First-principles data

We ran r2SCAN on N on O's site near the interface of amorphous HfO2 on amorphous InGaZn4O7 (2.8 Å into the amorphous HfO2 from interface 2, at a site bonded to 3 Hf + 1 Zn) (remark: one site in one model; one charge is only metastable; includes a wider rearrangement of the stack; not converged with the cell's size; the same calculation in HSE06 missed its lab check) and found that its ε(+1/0) − E_VBM, a-InGaZn4O7 is 1.34 eV.